First-principles data

| Crystal | Space group | System | Method | Remark | Result |
|---|---|---|---|---|---|
| Li2AgIrCl6 | P-3m1 | - | DFT-PBEsol | - | theoretical smallest valence-to-conduction band gap at the same k-point 1.877 eV |
| Cu1 Hf1 Zr1 | P4/mmm | - | DFT-r2SCAN | - | bulk resistivity at room temperature 35.3 μΩ cm |
| Al4BiAsSb2 | R3m | - | PET-OMAD-S (machine-learned potential) | without LO-TO splitting | highest phonon wavenumber at q = 0 (without LO–TO splitting) 341 cm^-1 |
| HfTiSe6 | Pm | - | rVV10 | - | theoretical bandgap energy 0.00 eV |
| Ag1 O1 Te1 Y1 | R-3m | - | DFT-HSE06 | - | ΔE_f -1.87 eV per atom |
| Mg1 Sn1 Ti2 | P4/mmm | - | DFT-PBEsol | - | elastic constant C13 74.25 GPa; elastic constant C33 149.0 GPa; elastic constant C44 87.81 GPa; Poisson's ratio from the Hill-averaged bulk and shear moduli 0.253; polycrystalline longitudinal sound velocity 5.673 km s⁻¹; transverse wave speed c_T in a polycrystalline solid 3.263 km s⁻¹ |
| Be1 Cd3 S1 Te3 | R3m | - | DFT-PBEsol | - | bulk modulus 48 GPa |
| Al1 Ga2 P3 | C222 | in the unit cell of Ga2AlAs3 | DFT-r2SCAN | - | theoretical smallest valence-to-conduction band gap at the same k-point 1.746 eV |
| Mg2AgAlSe4 | I-42m | +1.6% biaxial strain in the (001) plane | BEEF-vdW | - | strain-induced change in total energy 1.814 meV/atom; average in-plane stress (σ_xx + σ_yy)/2 (tensile > 0) 0.683 GPa |
| Al2 B1 Ga1 N4 | I-4 | P = 6 GPa | DFT-r2SCAN | - | a-axis lattice constant 4.197 angstrom; lattice constant c 8.317 angstrom; density ρ 4.319 g cm⁻³; mean NN distance 1.716 angstrom; minimum distance from N to its nearest neighbors 1.613 angstrom; longest N–neighbour distance in the first coordination sphere 1.613 angstrom |
| 2H-YCuO2 | - | - | SevenNet-l3i5+D3(BJ) (machine-learned potential) | - | mean atomic volume 15.4 A^3/atom |
| Al2 As1 Ga2 N3 | Pm | - | OFR2 | - | mean atomic volume 13.2 A^3/atom |